According to optB88-vdW, Bi4Cl4OSSe2 (Cm) (remark: doubtful: it includes the strain energy of another functional's geometry) has an alloy formation enthalpy from the P3m1 parent compounds Bi2SSeCl2 and Bi2OSeCl2 of 14.26 meV/atom.